hybrid DFT (HSE06) gives substitutional N on the O site next to substitutional N on the O site in periclase (MgO) (charge +1, spin 1/2, about D2h symmetry, nucleus: Mg with 5 O at 2.07 to 2.12 Å and 1 N at 2.25 Å, 2.25 Å from the atom with the most spin, mean of 4 alike) (remark: this charge is never the stable one; the isotropic part lacks core polarization) a principal ²⁵Mg hyperfine value (smallest in size) of -6.89 MHz, a principal ²⁵Mg hyperfine value (middle in size) of -6.97 MHz and a principal ²⁵Mg hyperfine value (largest in size) of -10.3 MHz.